DFT results

compound; space group; system; method; remark; result
amorphous LaAlO3; -; reaction La-O + CH3OH → La-OCH3 + H-O of one molecule with one La-O bond, mean over 3 typical bonds; r2SCAN+rVV10; "this method missed its lab check on reaction energies; a learned potential made the glass; the search is unsure in glasses with a metal; many such bonds gave no path; at some sites the attacked bond doesn't fully break; at some sites it includes a lasting rearrangement of the glass"; reaction energy (from the free gas and the empty glass, negative if favourable) 1.56 eV
H loss from adsorbed HCOOH to give COOH* and H* on Rh(111) after preadsorption of 1.9 C5H5 per nm²; -; 1.57 nm² cell; optB88-vdW//rev-vdW-DF2; "the same calculation in rev-vdW-DF2 missed its lab check on clean surfaces' barriers; any barrier to entering the layer is left out"; energy of the transition state relative to the gas-phase reactant -0.26 eV
2×1-reconstructed (100) face of silicon with one hydrogen atom chemisorbed on every dimer atom; -; band of the umbrella of CH3 bonded to C (4 modes per cell) at the reacting site after the step Si-H* + Ir(acac)3 → Si-Ir(acac)2* + Hacac, 1.2 nm² cell; GGA-PBEsol; the product may have lower forms; harmonic wavenumber (intensity-weighted mean) 1318 cm-1
amorphous In-Ga-Zn oxide (In:Ga:Zn = 2:2:1); -; "O atom (of a hydroxyl; neighbours Ga at 1.88 Å (which has 4 O), Ga at 1.96 Å (4 O); H at 0.991 Å; 0.99 Å from the defect) at interstitial H (charge +1; as a hydroxyl; nearest metals Ga at 2.4 Å, Ga at 2.4 Å, In at 2.9 Å, In at 3.1 Å and Ga at 3.1 Å)"; LAK with a full core hole on r2SCAN geometries; "such values missed their lab check; a learned potential made the glass"; "shift of the onset of the O K-edge absorption (relative to the same atom without the defect) 2.24 eV; shift of the centroid of the O K-edge absorption (relative to the same atom without the defect) 0.96 eV"
a-InZnO (In:Zn = 5:1); -; "O atom (bonded to 4 In; 3.43 Å from the defect) at interstitial H (charge +1; as a hydroxyl; nearest metals In at 2.4 Å, In at 2.6 Å, Zn at 2.8 Å, In at 2.8 Å and In at 2.8 Å)"; HSE06 on r2SCAN geometries; "such values missed their lab check; a learned potential made the glass"; quadrupole coupling C_Q of ¹⁷O 3.68 MHz
tetragonal strontium titanate; I4/mcm; vanadium-on-titanium substitution, net spin 1 μB at charge 0 and 2 μB at charge -1; HISS; "depends on the cell's size; may include a distortion of the host itself; such values missed their lab check"; "relaxation energy (charge 0, from the geometry of charge -1) 1.20 eV; Huang Rhys factor (charge 0, from the geometry of charge -1) 25; effective phonon energy (charge 0, along the 0/-1 configuration coordinate) 41 meV; relaxation energy (charge -1, from the geometry of charge 0) 1.27 eV; Huang Rhys factor (charge -1, from the geometry of charge 0) 28; effective phonon energy (charge -1, along the 0/-1 configuration coordinate) 40 meV"
a-InGaZnO4 with 6.9 surface OH sites per nm²; -; band of the O-H stretch of weakly hydrogen-bonded OH bonded to two Zn (one mode per cell) at the reacting site before the step O-HfCl3* + H2O → O-HfCl2(OH)* + HCl (earlier: HfCl4 binds at O-H and loses Cl as HCl), 1.2 nm² cell; r2SCAN+rVV10; "such values missed their lab check in r2SCAN+rVV10; one small patch, and a learned potential made the glass; other bonds also changed, which the equation doesn't show"; "harmonic wavenumber 3728 cm-1; harmonic wavenumber with D in place of H 2714 cm-1"
dissociation of adsorbed H2O into OH* and H* on Ir(211) bearing 1.6 hexafluoroacetylacetonate per nm²; -; 1.82 nm² cell, hfac: hexafluoroacetylacetonate; harmonic transition-state theory on RPBE//rev-vdW-DF2; any barrier to entering the layer is left out; log10 of the reaction probability per collision from the gas (300 °C, if the layer doesn't block it) -5.9
Pca2₁ Hf0.5Zr0.5O2 with 6.25% Mg on cation sites, compensated by vacancies on 3.12% of O sites; -; (111) film at -2% biaxial strain, one quasi-random Hf15Zr15Mg2O62 cell, uniform polarization reversal through the tetragonal structure; r²SCAN; "not checked against measurements; the tetragonal structure is distorted"; "switching barrier 24.6 meV per formula unit; energy of the reversed state relative to the start, with the dopants left in place 14.5 meV per formula unit; spontaneous polarization (half the charge switched along c) 43.6 μC/cm²"
zinc-blende aluminum arsenide; -; interstitial indium diffusion, path: the lowest for long-range travel, charge +1; DD-r2SCAN; not checked against measurements; migration barrier 0.63 eV
rutile TiO2; P42/mnm; Hg on Ti's site, net spin 0 μB at charge +2 and 1 μB at charge +1; HISS; "one charge is never the lowest (negative U); depends on the cell's size; such values missed their lab check"; "relaxation energy (charge +2, from the geometry of charge +1) 1.08 eV; Huang Rhys factor (charge +2, from the geometry of charge +1) 18; effective phonon energy (charge +2, along the +2/+1 configuration coordinate) 53 meV; relaxation energy (charge +1, from the geometry of charge +2) 1.22 eV; Huang Rhys factor (charge +1, from the geometry of charge +2) 21; effective phonon energy (charge +1, along the +2/+1 configuration coordinate) 53 meV"
ordered Mg0.5Zn0.5O; Pmc21; chlorine at an interstitial site, an ordered alloy; HSE; "a lower state may be missing; a further charge may be stable; the guest may have taken a host atom's site; this method missed its lab check"; "highest stable charge 1 e; lowest stable charge -1 e"
titanium disilicide (TiSi2); Cmcm; palladium diffusing by the vacancy mechanism, on Ti's site, paired with a vacancy of Ti, axes a < c < b; RPBE on r2SCAN geometries; the same calculation in r2SCAN missed its lab check; activation energy of diffusion at a fixed vacancy concentration 3.63 eV
bare (100) face of TiN; -; "surface Ti atom (bonded to 5 N, and to Co and C of the adsorbate; 0.3 Å above the adsorbate-free surface's top heavy atom) beside the adsorbed product of the step CoCp(CO)2 → Co(C5H5)(CO)* + CO*, coverage 0.86 per nm²"; PBEsol ΔSCF on r2SCAN+rVV10 geometries; "its lab check passed, but had no case like this; the product may have lower forms"; core-level Ti 2p3/2 binding-energy shift (relative to the substrate's own line) 0.29 eV
scandium trialuminide (Al3Sc); Pm-3m; free-standing 0.71 nm thick (111) film, 3 atomic layers, with 3.5 N atoms/nm² adsorbed in an ordered layer on the top face, 300 K, current along [10-1]; PBEsol on rescaled r2SCAN geometries; "not checked against measurements; for the clean film: very sensitive to the Fermi level"; ratio to the clean film's ballistic conductance (along the same crystal direction) 1.51
Mo(110), with half a layer of O in threefold hollows (2×1); -; "band of the twist of NH2 bonded to Mo and N (mixed with the rock of NH2 bonded to Mo and N; one mode per cell) at the reacting site after the step N2H4 → NHNH2* + H* (N2H4 dissociates at a bond to H), 1.1 nm² cell"; GGA-PBEsol; "such values missed their lab check in r2SCAN+rVV10; the product may have lower forms"; harmonic wavenumber 1197 cm-1
the product complex of the gas-phase ligand exchange MoOCl3 + Zn(C2H5)2 → MoO(C2H5)Cl2 + Zn(C2H5)Cl; -; doublet; ωB97X-D3(BJ); -; "Mo-Cl distance (bond that the reaction breaks) 2.48 Å; Mo-Cl Mayer bond order (bond that the reaction breaks) 0.58; Zn-C distance (bond that the reaction breaks) 4.90 Å; Zn-C Mayer bond order (bond that the reaction breaks) 0.00; Mo-C distance (bond that the reaction forms) 2.11 Å; Mo-C Mayer bond order (bond that the reaction forms) 1.04"
SiO2 on 4H-SiC(11-20); -; "C atom (bonded to 1 H at 1.10 Å and 3 Si at 1.85 to 1.86 Å; bonded to the added H; 0.7 Å into the 4H-SiC from the interface) at a Si vacancy with added 2 H (charge -1; spin moment 1 μB; 2.1 Å into the 4H-SiC from the interface) in a stack"; HSE06 ΔSCF; "atoms' shifts narrowly missed their lab check; one small model of the interface; the mean of any spin-split line"; core-level C 1s binding-energy shift (relative to the mean line inside the 4H-SiC without the defect) -0.51 eV
α-cristobalite SiO2(101) with 4.9 single silanols per nm²; -; "reaction O-Mn(EtCp)* + N2H4 → O-Mn(NHNH2)* + EtCpH (co-reactant's ligand exchange; following O-H* + Mn(EtCp)2 → O-Mn(EtCp)* + EtCpH; the grafted Mn is bonded to one O and one OH of the surface), 1.63 nm² cell"; HSE06-D3(BJ)//r2SCAN+rVV10; not checked against measurements; "adsorption energy before reaction (negative if bound) -0.90 eV; reaction energy (from the separated reactants to the separated products) 0.87 eV; reaction energy (from the separated reactants to the adsorbed products, before desorption) -0.04 eV; desorption energy of the gaseous product 0.90 eV"
the aqueous equilibrium [Ge(HPO4)(OH)3]⁻ + H3PO4 ⇌ [Ge(H2PO4)2(OH)3]⁻; -; ligand, in any protonation state: phosphate; LC-ωPBE-D3(BJ)/SMD//B3LYP-D4 with no outer waters; not checked against measurements, and ωB97M-V/SMD's mean absolute error on binding constants is 9.3 log units; log10 of the equilibrium constant at 25 °C 2.7
the aqueous cleavage of the Si-N bond of Si(OSiH3)2(NH2)-NHSiH3 (a cluster model of silicon oxynitride) by two HF; -; 3 further explicit waters, etchant at 1 mol/L, its parts already together, associative path; PBE0-D3(BJ)/SMD//B3LYP-D4; this method missed its lab check; "Gibbs energy of the reactant complex relative to the separated reactants (25 °C) -0.4 kJ/mol; Gibbs energy of the first transition state relative to the separated reactants (Si-F forms and H transfer, 25 °C) 15.0 kJ/mol; Gibbs energy of the first intermediate relative to the separated reactants (adduct, 25 °C) -24.5 kJ/mol; Gibbs energy of the second transition state relative to the separated reactants (2 H transfers, 25 °C) -10.8 kJ/mol; Gibbs energy of the second intermediate relative to the separated reactants (adduct, 25 °C) -14.3 kJ/mol; Gibbs energy of the third intermediate relative to the separated reactants (adduct, 25 °C) -63.8 kJ/mol"
a-InZnO (In:Zn = 1:1); -; "O atom (bonded to 2 In and 2 Zn; 3.50 Å from the defect) at interstitial H (charge -1; as a hydroxyl; nearest metals Zn at 2.5 Å, Zn at 2.7 Å, In at 2.8 Å, In at 2.8 Å and In at 3.0 Å)"; r²SCAN; "not checked against measurements; a learned potential made the glass; it may ionize in a larger cell; metals trap two of the electrons, and in HSE06 such forms are almost never as stable as charge +1; without the cell's charged background, about 0.2 eV higher per unit of positive charge; with the core hole its sign may differ"; "initial-state O 1s binding-energy shift (relative to its element's mean in the defect-free film) -0.10 eV; initial-state O 1s binding-energy shift (relative to the same atom without the defect) -0.41 eV"
interstitial O near the interface of HfO2/SiO2 on Si(110); -; 1.6 Å into the amorphous HfO2 from interface 3, the second interface of SiO2 with HfO2, bonded to 2 Hf + 1 O at charge 0, bonded to 3 Hf at charge -2; TASK; "one site in one model; shallow levels aren't counted; the defect moves or rebonds away from this site"; stable charge across the gap of Si -2 e
isolated B adatom on the bare ZrN(100) surface; -; -; transition-state theory on RPBE with r2SCAN+rVV10's prefactor; "the same calculation in r2SCAN+rVV10 missed its lab check on barriers; the program warned about an electronic state"; "rate per path of hopping in the easiest direction (25 °C) 7.5e-23 s⁻¹; rate per path of hopping in the easiest direction (100 °C) 8.5e-16 s⁻¹; rate per path of hopping in the easiest direction (250 °C) 9.6e-08 s⁻¹; rate per path of hopping in the easiest direction (400 °C) 0.0029 s⁻¹"
cubic diamond (carbon); -; substitutional hafnium dopant, charge -1, spin 1/2, about D2d symmetry, nucleus: C with 4 C at 1.51 to 1.54 Å, 5.07 Å from the atom with the most spin, mean of 8 alike; r2SCAN on HSE06 geometries; in a test radical the isotropic part was over 25% off the all-electron value; "isotropic ¹³C hyperfine coupling a 8.45 MHz; axial ¹³C hyperfine coupling b (A∥ = a + 2b) -0.07 MHz"
bare bixbyite Y2O3(111); -; ligand transfer O* + NbCl5 → O-NbCl4* + Cl*, which hands Cl to a top Y atom (originally bonded to 5 O), 1.94 nm² cell; r2SCAN+rVV10; the ligand ends on another atom; zero-point correction to the reaction energy (from the separated reactants to the product) 0.02 eV
palladium silicide (Pd2Si); P-62m; calcium-on-palladium substitution, the lowest of the inequivalent sites; optB86b-vdW on r2SCAN geometries; not checked against measurements; solution energy (against bulk Ca and bulk Pd) -0.11 eV
second transition state in the aqueous cleavage of the Si-O bond of Si(NH2)2(OH)-OSiH3 (a cluster model of silicon oxynitride) by two HF; -; "3 further explicit waters, etchant at 1 mol/L, its parts already together, associative path; at this point: 2 H transfers"; B3LYP-D4/C-PCM; -; "Si-O distance (bond to the leaving group) 1.656 Å; magnitude of the imaginary frequency 944 cm-1"
a-MgSiO3; -; reaction Si-O + HBr → Si-Br + H-O of one molecule with one Si-O bond, at one 1.64 Å bond picked for a low transition state, with the attacked Si bonded to 4 O, and the leaving O to 2 Si and 1 Mg at angles of 124° and 130° to the bond; transition-state theory on r2SCAN+rVV10; "not checked against measurements; a learned potential made the glass; other bonds change too; may be several orders of magnitude too high; the search is unsure in glasses with a metal; includes the molecule's move from another atom, where it may react more easily; rough, as the saddle's unstable mode wasn't resolved; no tunnelling or back reaction"; log10 of the rate constant in s⁻¹ (once the molecule is beside the bond, 25 °C) -4.5
corundum (alumina); -; calcium-on-aluminum substitution complexed with a nitrogen-on-oxygen substitution, in its lowest form at each charge; r²SCAN; "the supercell may bias an open shell's anisotropy; not checked against measurements"; "slope of the formation energy with tensile biaxial strain in the (001) plane (charge -1, Fermi level at the valence band top) -530 meV/%; slope of the formation energy with tensile strain under uniaxial stress along [100] (charge -1, Fermi level at the valence band top, minimum over orientations) -190 meV/%; slope of the formation energy with tensile strain under uniaxial stress along [100] (charge -1, Fermi level at the valence band top, maximum over orientations) -186 meV/%"
the reaction NiCl* + H* → Ni* + HCl* on Ni/Si-terminated NiSi(010) (axes b < a < c); -; -; optB88-vdW//rev-vdW-DF2; this method puts whole depositions too far uphill; reaction energy (each species adsorbed separately) 1.42 eV
rock salt AlN with Ca on 25% of the cation sites and Sn on 25% of the cation sites; -; stress-free, one quasi-random Al24Ca12Sn12N48 cell; DFT-LDA; the same calculation in r2SCAN+rVV10 missed its lab check; energy relative to the wurtzite phase 138.4 meV per formula unit